MgCaGe [Pnma, #62], (101)-oriented surface by r2SCAN meta-GGA (remark: on (101), with the saddle 0.16 eV below the gas) -> r²SCAN barrier height E_b for dissociative chemisorption of gaseous NH3 0.00 eV